| formula | system | theory | remark | result |
|---|---|---|---|---|
| InGaZnO₄ in a low-density amorphous state at 5.24 g/cm³ | Ga atom (bonded to 4 O; 3.42 Å from the defect) at an O vacancy with one H 2.5 Å away (charge -1; as H on metal; the missing O was bonded to 1 In and 2 Zn; the metals nearest to the vacant site are Zn at 1.2 Å, In at 1.9 Å, Zn at 2.8 Å, Ga at 3.1 Å and Ga at 3.4 Å) | HSE06 on r2SCAN geometries | such values missed their lab check; a learned potential made the glass; metals trap two of the electrons, and in HSE06 such forms are almost never as stable as charge +1 | C_Q(⁷¹Ga) -13.2 MHz |
| Cl₂ on the clean bixbyite In₂O₃(111) surface | intact molecule, surface coverage 0.56 nm^-2 | HSE06-D3//r2SCAN+rVV10 | not checked against measurements; at best metastable, as a reacted form is lower in r2SCAN+rVV10 | E_ads (negative for stable adsorption) -0.54 eV |
| gallium zinc oxide (amorphous, 1 Ga per 1 Zn) | O atom (of a hydroxyl; neighbours Zn at 2.04 Å (which has 4 O), Zn at 2.08 Å (4 O), Zn at 2.15 Å (4 O); H at 0.983 Å; 0.98 Å from the defect) at interstitial H (charge +1; as a hydroxyl; nearest metals Zn at 2.4 Å, Zn at 2.5 Å, Zn at 2.5 Å, Ga at 3.0 Å and Zn at 3.0 Å), broadening = 1 eV, energy calibrated to expt. ZnO peak | r2SCAN with half a core hole | such values missed their lab check; a learned potential made the glass | E_onset (O K-edge, σ = 0.25 Mb) 534.12 eV; center of mass of the O K-edge XAS spectrum between 528 and 548 eV 539.84 eV; energy position E_max of the only O K-edge XAS maximum 538.5 eV |
| gas-phase reaction between SiH₂I₂ and SiF₂ yielding the insertion product SiH₂ISiF₂I | - | CCSD(T)//ωB97X-D3(BJ) | - | ΔrH(298 K) -129.9 kJ mol⁻¹ |